N on O's site in alpha-Al2O3 (R-3c) (charge +5, N relaxed off the site, like an interstitial beside a vacancy, no free-carrier scattering, averaged over directions) was studied in HSE06 (partly with r2SCAN force constants) + T-matrix and Boltzmann transport (remark: the same calculation in r2SCAN missed its lab check on dopants that give free carriers; the defect's scattering is probably a little low), where its phonon thermal conductivity at room temperature and a defect density of 1 × 10¹⁷ cm⁻³ equals 37.3 W/(m K), its lattice component of the thermal conductivity at room temperature with 1 × 10¹⁸ defects per cm³ equals 37.0 W/(m K), its phonon thermal conductivity at room temperature and a defect density of 1 × 10¹⁹ cm⁻³ equals 34.8 W/(m K), its κ_latt(300 K) at a defect concentration of 1×10²⁰ cm⁻³ equals 24.2 W/(m K) and its phonon thermal conductivity at room temperature and a defect density of 1 × 10²¹ cm⁻³ equals 11.4 W/(m K).
Within PBEsol (partly with r2SCAN force constants) + T-matrix and Boltzmann transport, substitutional selenium in diamond cubic Si (Fd-3m) (1×10²⁰ cm⁻³ of defects in the +2 charge state, neglecting phonon-carrier scattering) (remark: the same calculation in r2SCAN missed its lab check on dopants that give free carriers; from a small supercell, whose images affect the defect strongly) is found to have a LTC at room temperature with a 20 nm boundary MFP of 12.0 W/(m K), a LTC at room temperature with a 100 nm boundary MFP of 22.2 W/(m K) and a LTC at room temperature with a 1000 nm boundary MFP of 36.5 W/(m K).
Phosphorus at the oxygen position in zincite (ZnO) (1×10²⁰ cm⁻³ of defects in the -1 charge state, neglecting phonon-carrier scattering) was studied in HSE06 (partly with r2SCAN force constants) + T-matrix and Boltzmann transport (remark: the same calculation in r2SCAN missed its lab check on dopants that give free carriers; the defect's scattering is probably a little low; the change in the bonds probably reaches beyond the atoms calculated), where its lattice thermal conductivity perpendicular to the c axis at room temperature equals 37.0 W/(m K) and its κ_ph(300 K) along c equals 38.6 W/(m K).
Erbium at the indium position in zincblende InAs (electrically neutral) was studied in HSE06 (partly with r2SCAN force constants) + T-matrix and Boltzmann transport (remark: the same calculation in r2SCAN missed its lab check), where its phonon thermal conductivity at room temperature and a defect density of 1 × 10¹⁷ cm⁻³ equals 27.2 W/(m K), its lattice component of the thermal conductivity at room temperature with 1 × 10¹⁸ defects per cm³ equals 26.7 W/(m K), its phonon thermal conductivity at room temperature and a defect density of 1 × 10¹⁹ cm⁻³ equals 23.3 W/(m K), its κ_latt(300 K) at a defect concentration of 1×10²⁰ cm⁻³ equals 14.8 W/(m K) and its phonon thermal conductivity at room temperature and a defect density of 1 × 10²¹ cm⁻³ equals 7.25 W/(m K).
Within HSE06 (partly with r2SCAN force constants) + T-matrix and Boltzmann transport, substitutional lanthanum in cubic diamond (C) (1×10²⁰ cm⁻³ of defects in the -1 charge state, neglecting phonon-carrier scattering) (remark: the same calculation in r2SCAN missed its lab check on dopants that give free carriers; from a small supercell, whose images affect the defect strongly) is found to have a LTC at room temperature with the defect modelled solely by its mass difference ΔM of 548 W/(m K) and a phonon thermal conductivity at room temperature with defect-induced force-constant changes but no mass difference of 602 W/(m K).
Sodium at the gallium position in wurtzite GaN (P63mc) (direction-averaged, defect charge -2, carrier-phonon scattering not included) was studied in HSE06 (partly with r2SCAN force constants) + T-matrix and Boltzmann transport (remark: the same calculation in r2SCAN missed its lab check on dopants that give free carriers; the defect's scattering is probably a little low), where its phonon thermal conductivity at room temperature and a defect density of 1 × 10¹⁷ cm⁻³ equals 238 W/(m K), its lattice component of the thermal conductivity at room temperature with 1 × 10¹⁸ defects per cm³ equals 236 W/(m K), its phonon thermal conductivity at room temperature and a defect density of 1 × 10¹⁹ cm⁻³ equals 217 W/(m K), its κ_latt(300 K) at a defect concentration of 1×10²⁰ cm⁻³ equals 135 W/(m K) and its phonon thermal conductivity at room temperature and a defect density of 1 × 10²¹ cm⁻³ equals 47.7 W/(m K).
Carbon at the gallium position in β-Ga2O3 (tetrahedral Ga site, +1 charge state, off-center C, free-carrier scattering neglected, defect concentration 1 × 10²⁰ cm⁻³, directionally averaged) was studied in r2SCAN + T-matrix and Boltzmann transport (remark: this method missed its lab check on dopants that give free carriers; the defect's scattering is probably a little low), where its LTC at room temperature with a 20 nm boundary MFP equals 5.15 W/(m K), its LTC at room temperature with a 100 nm boundary MFP equals 8.09 W/(m K) and its LTC at room temperature with a 1000 nm boundary MFP equals 12.3 W/(m K).
In on Be's site in wurtzite BeO (P63mc) (charge -1, no free-carrier scattering, 1e20 defects/cm³) was studied in r2SCAN + T-matrix and Boltzmann transport (remark: this method missed its lab check on dopants that give free carriers; the defect's scattering is probably a little low), where its lattice thermal conductivity perpendicular to the c axis at room temperature equals 96.8 W/(m K) and its κ_ph(300 K) along c equals 106 W/(m K).
Within PBEsol (partly with r2SCAN force constants) + T-matrix and Boltzmann transport, aluminum at the silicon position in zincblende SiC (1×10²⁰ cm⁻³ of defects in the -1 charge state, neglecting phonon-carrier scattering) (remark: the same calculation in r2SCAN missed its lab check on dopants that give free carriers; the defect's scattering is probably a little low) is found to have a phonon thermal conductivity at room temperature with defect-induced force-constant changes but no mass difference of 408 W/(m K).
Tungsten at the aluminum position in wurtzite AlN (P63mc) (1×10²⁰ cm⁻³ of defects in the +3 charge state, neglecting phonon-carrier scattering) was studied in HSE06 (partly with r2SCAN force constants) + T-matrix and Boltzmann transport (remark: the same calculation in r2SCAN missed its lab check on dopants that give free carriers; the defect's scattering is probably a little low), where its lattice thermal conductivity perpendicular to the c axis at room temperature equals 86.3 W/(m K) and its κ_ph(300 K) along c equals 88.2 W/(m K).
Within HSE06 (partly with r2SCAN force constants) + T-matrix and Boltzmann transport, iron at the gallium position in GaInZnO4 (R3m) (ordered host, defect charge +1, spin moment 4 μ_B per defect, carrier scattering of phonons omitted, defect density 1E20/cm³, direction-averaged) (remark: the same calculation in r2SCAN missed its lab check on dopants that give free carriers; the defect's scattering is probably a little low; leaves out scattering by the defect's spin or reorientation; the change in the bonds probably reaches beyond the atoms calculated; the real, disordered material conducts heat much less well) is found to have a LTC at room temperature with a 20 nm boundary MFP of 5.65 W/(m K), a LTC at room temperature with a 100 nm boundary MFP of 10.2 W/(m K) and a LTC at room temperature with a 1000 nm boundary MFP of 17.4 W/(m K).
Cobalt at the aluminum position in zincblende AlAs (-1 charge state with 3 unpaired e⁻, excluding scattering by free carriers) was studied in HSE06 (partly with r2SCAN force constants) + T-matrix and Boltzmann transport (remark: the same calculation in r2SCAN missed its lab check on dopants that give free carriers; the defect's scattering is probably a little low; leaves out scattering by the defect's spin or reorientation), where its phonon thermal conductivity at room temperature and a defect density of 1 × 10¹⁷ cm⁻³ equals 100 W/(m K), its lattice component of the thermal conductivity at room temperature with 1 × 10¹⁸ defects per cm³ equals 99.0 W/(m K), its phonon thermal conductivity at room temperature and a defect density of 1 × 10¹⁹ cm⁻³ equals 91.0 W/(m K), its κ_latt(300 K) at a defect concentration of 1×10²⁰ cm⁻³ equals 57.8 W/(m K) and its phonon thermal conductivity at room temperature and a defect density of 1 × 10²¹ cm⁻³ equals 23.0 W/(m K).
Within HSE06 (partly with r2SCAN force constants) + T-matrix and Boltzmann transport, chlorine at the nitrogen position in zincblende BN (defect charge +1, spin moment 1 μ_B, 1×10²⁰ defects per cm³, phonon-electron scattering not included) (remark: the same calculation in r2SCAN missed its lab check on dopants that give free carriers; the defect's scattering is probably a little low; leaves out scattering by the defect's spin or reorientation) is found to have a phonon thermal conductivity at room temperature with defect-induced force-constant changes but no mass difference of 579 W/(m K).
Strontium at the magnesium position in MgO (Fm-3m) (electrically neutral, 1x10^20 defects/cc) was studied in HSE06 (partly with r2SCAN force constants) + T-matrix and Boltzmann transport (remark: the same calculation in r2SCAN missed its lab check), where its LTC at room temperature with the defect modelled solely by its mass difference ΔM equals 45.5 W/(m K) and its phonon thermal conductivity at room temperature with defect-induced force-constant changes but no mass difference equals 43.7 W/(m K).
An iron interstitial in monoclinic HfO2 (P21/c) (charge +3, 3 unpaired electrons, no free-carrier scattering, 1e20 defects/cm³, axes a < b < c) was studied in HSE06 (partly with r2SCAN force constants) + T-matrix and Boltzmann transport (remark: the same calculation in r2SCAN missed its lab check on dopants that give free carriers; the defect's scattering is probably a little low; leaves out scattering by the defect's spin or reorientation; the host's anharmonic force constants fit less well than usual), where its lattice thermal conductivity along the a axis at room temperature equals 10.7 W/(m K), its phonon thermal conductivity in the b direction at room temperature equals 11.0 W/(m K) and its lattice thermal conductivity perpendicular to the ab plane at room temperature equals 9.19 W/(m K).
A nitrogen interstitial in cubic BAs (1×10²⁰ cm⁻³ of defects in the +1 charge state, neglecting phonon-carrier scattering) was studied in PBEsol (partly with r2SCAN force constants) + T-matrix and Boltzmann transport (remark: the same calculation in r2SCAN missed its lab check on dopants that give free carriers; from a small supercell, whose images affect the defect strongly; rough, as an atom is too loosely held to be harmonic; rough, as its distortion may be an artifact of one k-point), where its κ_L (300 K, massless defect, IFC perturbation only) equals 145 W/(m K).